Simulation summary

DFT-r2SCAN predicts that the Ni-Cu-Au compound NiCuAu4 in C2/m has a local magnetic moment on Ni of 0.66 Bohr magnetons.

DFT-r2SCAN gives the europium gadolinium copper oxide EuGdCuO4 in I4mm a spacing between the uppermost valence band and the next one of like spin of 0.10 eV.

DFT-r2SCAN predicts that the Zr-Rh-Zn compound ZrRh2Zn in P4/mmm has a g(EF) of 0.38 per eV per atom.

r²SCAN+rVV10 predicts that As4Te3 in R-3m has a R(450 nm) of 79 %, a R(550 nm) of 76 %, a R(633 nm) of 72 % and a R(650 nm) of 72 %.

DFT-r2SCAN predicts that the Cr-Ru-Pt compound Cr2RuPt9 in P4/mmm has an avg. Bader vol. (Cr) of 9.5 Å3, an avg. Bader vol. (Ru) of 13.2 Å3 and an avg. Bader vol. (Pt) of 16.3 Å3.

DFT-r2SCAN predicts that CaCoNiB2 in I-4m2 has a CIE L* of 74, a CIELAB red-green coordinate a* of -2, a yellowness (b*) of 12 and a chroma (C*ab) of 12.

DFT-r2SCAN gives the strontium palladium bismuth antimonide Sr2Pd4BiSb3 in P-4m2 a Pd 4d PDOS per atom integrated over occupied states of 9.4, an occupied Pd 4d band center relative to the Fermi level of -3.20 eV, a Bi 6s PDOS per atom integrated over occupied states of 1.8, an occupied Bi 6s band center relative to the Fermi level of -11.12 eV, a Bi 6p PDOS per atom integrated over occupied states of 3.4 and an occupied Bi 6p band center relative to the Fermi level of -3.37 eV.

r²SCAN+rVV10 gives the Pd-Pt-Bi compound PdPtBi6 in C2/m an atomic volume of 29.8 Å3/atom.

DFT-r2SCAN predicts that the Ti-V-Ru compound Ti4VRu5 in P4/mmm has a d ln M/d ln V of 5.95 and a bulk modulus −V(∂P/∂V) of 232 GPa.

DFT-r2SCAN predicts that Ti10GaSb5 in I422 has a product of resistivity and electron mean free path along the least favourable axis of 31.2 ×10⁻¹⁶ Ω m² and a degree of transport spin polarisation of 4 %.

DFT-r2SCAN gives the strontium magnesium rhodium germanide SrMgRhGe2 in I-4m2 a CIE L* of 70, a CIELAB red-green coordinate a* of -3, a yellowness (b*) of -8 and a chroma (C*ab) of 8.

DFT-r2SCAN gives the gold antimonide Au2Sb in Cmcm a density of states at the Fermi level with spin-orbit coupling of 0.38 per eV per atom.

r²SCAN+rVV10 gives CdAt2 in R-3m an ab-plane hole mass of 0.86 m_0 and a hole effective mass along the c axis of 0.89 m_0.

r²SCAN+rVV10 predicts that the strontium lanthanum tin oxide Sr2LaSnO in P4/mmm has a bulk modulus B of 60 GPa.

r²SCAN+rVV10 gives C8H14O12Zn in P-1 a 44 component of the elastic stiffness tensor in Voigt notation of 12.3 GPa, a 55 component of the elastic stiffness tensor in Voigt notation of 9.8 GPa, a 66 component of the elastic stiffness tensor in Voigt notation of 9.0 GPa, a 14 component of the elastic stiffness tensor in Voigt notation of 1.1 GPa, a 15 component of the elastic stiffness tensor in Voigt notation of -2.0 GPa and a 16 component of the elastic stiffness tensor in Voigt notation of 2.9 GPa.

DFT-r2SCAN gives the strontium magnesium gold germanide SrMgAu2Ge in Imm2 an interband ε2 at 0.5 eV of 60, an interband ε2 at 0.75 eV of 24, an interband ε2 at 1 eV of 11, an interband ε2 at 1.25 eV of 11, an interband ε2 at 1.5 eV of 15 and an interband ε2 at 2 eV of 13.

DFT-r2SCAN gives Nb2VW in P4/mmm a mean Bader effective charge QB of Nb of 0.36 e, a mean Bader effective charge QB of V of 0.34 e and a mean Bader effective charge QB of W of -1.06 e.

DFT-r2SCAN predicts that the Zr-Co-Pt compound Zr5Co2Pt in I4/mcm has an interband ε2 at 0.5 eV of 112, an interband ε2 at 0.75 eV of 62, an interband ε2 at 1 eV of 49, an interband ε2 at 1.25 eV of 40, an interband ε2 at 1.5 eV of 31 and an interband ε2 at 2 eV of 22.

DFT-r2SCAN gives CsPrS2O8 in Pnna a bulk modulus B of 31 GPa.

DFT-r2SCAN predicts that Hf4ZnC2P in P-6m2 has a shortest Hf–C bond length of 2.29 Å, a shortest Hf–P bond length of 2.62 Å and a shortest Hf–Zn bond length of 2.94 Å.

r²SCAN+U gives clinopyroxene MnNaGe2O6 a Mn 3d PDOS per atom integrated over occupied states of 4.9, a mean energy of the filled manganese 3d states measured from the valence band edge of -3.73 eV, a Ge 4s PDOS per atom integrated over occupied states of 0.5, a mean energy of the filled germanium 4s states measured from the valence band edge of -8.45 eV, a Ge 4p PDOS per atom integrated over occupied states of 1.0 and a mean energy of the filled germanium 4p states measured from the valence band edge of -5.29 eV.

r²SCAN+rVV10 predicts that ZrTeS4 in P2/m has an electron effective mass m* (in-plane) of 0.42 m_0, a density of states effective mass for electrons of 1.7 m_0, a conduction band effective density of states Nc at 300 K of 5.4e+19 cm⁻³, an energy of the next conduction band above the lowest one of 0.09 eV, an effective mass of a hole (m*h) of 0.26 m_0 and an in-plane hole effective mass of 0.19 m_0.

r²SCAN+U+rVV10 predicts that the potassium silver manganese bromide KAgMnBr4 in P2_1/m has a mean Bader effective charge QB of K of 0.87 e, a mean Bader effective charge QB of Ag of 0.51 e, a mean Bader effective charge QB of Mn of 1.29 e and a mean Bader effective charge QB of Br of -0.67 e.

DFT-r2SCAN gives the Hf-Cu-Zn compound Hf3CuZn3 in Imm2 a theoretical band gap Eg of 0.00 eV.